Simulation summary

Calculations on the neutral point defect Bᵢ in AlTa₄Si in P4/mcc (24-site supercell) with PBEsol yield a density of states within about 0.4 eV of the Fermi level of 0.561 states/eV per atom.
Calculations on the InAgTi (100) surface in C2/m (7.1 Å slab) with PBEsol (remark: doubtful) yield a spin polarisation near the Fermi level of 12.53 %.
With TASK, we obtain for the point defect Hf(Nb) (6-fold site) in Nb₂Ba₂O₇ in Cmc2₁ (sublattice concentration 1/8) a net spin moment of the cell of 1.021 μB and a largest spin moment on one atom of 0.463 μB.
Calculations on a neutral Pt-on-Sn antisite in MgPtSn in F-43m (24-atom cell) with mBEEF yield a density of states within about 0.4 eV of the Fermi level of 0.441 states/eV per atom.
Calculations on the UNa₂S₃ (010) surface in C2/m (17.8 Å slab) with r2SCAN yield a largest spin moment on one atom of 2.210 μB.
With PBEsol, we obtain for the AgScBaS₂Se (110) surface in Cmcm (11.5 Å slab) a surface energy of 0.48 J/m2.
In experiments on undoped Mg2Si (antifluorite, Fm-3m), the band gap is 0.77 eV (0 K, indirect). With N12-SX, we obtain for the point defect Zr(Mg) in antifluorite Mg₂Si (sublattice concentration 1/32) (remark: doubtful: the moment doesn't fit the electron count, so bands are partly filled on this k-mesh) a calculated widest gap near the Fermi level of 0.362 eV, a calculated gap between filled and empty levels of 0.000 eV, a net spin moment of the cell of 0.750 μB and a largest spin moment on one atom of 0.143 μB.
With r2SCAN, we obtain for a neutral Pu vacancy in PuH2 in Fm-3m (24-atom cell, H-rich) (remark: not the ground state) a formation energy of 0.52 eV.
With r2SCAN, we obtain for the neutral point defect Vac(Ag) in AgMo₃ in Cmmm (36-atom supercell, Mo-rich conditions) a formation energy of 2.16 eV.
With r2SCAN, we obtain for Fe₂MnGe in F4̄3m (remark: doubtful) a shear modulus (Hill average) of 31.06 GPa, a Young's modulus (Hill average) of 86.51 GPa, an elastic constant C11 of 136.7 GPa, an elastic constant C12 of 133.2 GPa, an elastic constant C44 of 95.18 GPa and a Poisson's ratio (Hill average) of 0.393.
With r2SCAN, we obtain for the Ni₄CoFe₅ (110) surface in P4/mmm (7.0 Å slab) a density of states within about 0.2 eV of the Fermi level of 0.895 states/eV per atom, a spin polarisation near the Fermi level of -62.23 % and a largest spin moment on one atom of 3.230 μB.
With vdW-DF2, we obtain for the neutral point defect Vac(Li) in double perovskite AlLiK₂H₆ (40-site supercell) a calculated widest gap near the Fermi level of 3.115 eV and a calculated gap between filled and empty levels of 0.000 eV.
With LDA, we obtain for the VCa₃N₃ (001) surface in Cmcm (7.5 Å slab) (remark: doubtful: the gap is so narrow that the bands may be crossed or inverted) a calculated band gap of 0.07 eV.
Calculations on Na substituting for Ba in BaP10 in Cmc21 (1 in 6) with r2SCAN yield a lattice constant a of 6.491 Å, a lattice constant b of 12.83 Å, a lattice constant c of 12.12 Å, a mean distance from the doped site to its 12 nearest neighbours of 3.572 Å and a change in volume per atom of -0.210 %.
With mTASK, we obtain for the Pt₂Mg₅ (001) surface in C2/c (7.5 Å slab) a density of states within about 0.2 eV of the Fermi level of 0.342 states/eV per atom.
With SCAN+rVV10, we obtain for the point defect Al(Si) (next to 1 Ir, 7 Nb and 1 Si) in IrNb₂Si₂ in C2/m (sublattice concentration 1/12) a density of states within about 0.4 eV of the Fermi level of 0.449 states/eV per atom.
Calculations on the ZrYSe₃ (010) surface in P2₁/m (3.8 Å slab) with r2SCAN yield a calculated smallest direct gap of 0.392 eV.
Calculations on the neutral point defect Oᵢ in GaIrSr₂O₆ in C2/m (relative to the pure elements, supercell of 30 atoms) with PBEsol (remark: doubtful) yield a formation energy of 1.56 eV.
Calculations on a neutral Nb vacancy (next to 9 Co, 3 Cu, 3 Nb and 1 Ti) in TiNb3Co7Cu in Cm (36-atom cell) with r2SCAN yield a density of states within about 0.4 eV of the Fermi level of 1.242 states/eV per atom.
With r2SCAN, we obtain for the point defect Nb(Sn) in gray tin (Sn) (12.5% Nb-doped) a lattice constant a of 6.529 Å, a mean distance from the doped site to its 4 nearest neighbours of 2.753 Å and a change in volume per atom of -1.713 %.
With vdW-DF-C09, we obtain for SrAg2GaSn in I4mm a density of states within about 0.4 eV of the Fermi level of 0.427 states/eV per atom.
With LDA, we obtain for the neutral point defect Cᵢ in Nb₂Hf₄C₃N₃ in P2/m (24-site supercell) a density of states within about 0.4 eV of the Fermi level of 0.282 states/eV per atom.
With PBEsol, we obtain for Ti₃Co₂Ge₄ in C2/m a density of states within about 0.4 eV of the Fermi level of 0.711 states/eV per atom.
Calculations on the (010) surface of CdHg2Se3 in Cc (13.0 Å film) with r2SCAN yield an ionization potential of 5.59 eV.
Calculations on Nb₃K₂RbO₉ in P3m1 with CAM-B3LYP yield a calculated band gap of 7.14 eV.
Calculations on the (11-20) surface of EuPdP in P63/mmc (8.2 Å film) with PBEsol yield a calculated band gap of 0.00 eV.
Calculations on a nanosheet of Pb₂FeC₆N₆ in P3̄ (number of layers: 2) with HSE06 yield an ionization potential of 5.21 eV.
Calculations on Hf6PtP2 in P-62m with r2SCAN yield a density of states within about 0.2 eV of the Fermi level of 0.556 states/eV per atom.
Calculations on the Zn₂CuP₂O₈ (001) surface in P1̄ (18.4 Å slab) with BEEF-vdW yield an electron affinity of 6.61 eV.
With vdW-DF2, we obtain for a thin (001)-oriented layer of GeTe₂ (with a thickness of about 12 Å) an electron affinity of 5.20 eV.
Experiment gives Si0.5Ge0.5 (alloy, amorphous) an optical gap of 1.45 eV (film, hydrogenated a-Si,Ge:H, about 50 at.% Ge, glow discharge, Tauc plot). Calculations on a neutral Ge interstitial in SiGe in Amm2 (under +1.5% of biaxial strain in the (10-10) plane, 32-atom cell) with MN12-SX yield a calculated widest gap near the Fermi level of 0.218 eV and a calculated gap between filled and empty levels of 0.218 eV.
Calculations on the Ni₃Ir (110) surface in P4/mmm (11.0 Å slab) with HSE06 (remark: doubtful: the cells may be in different spin or electronic states, so their differences needn't come from the stated change) yield a magnetic moment of 0.98 μB/atom.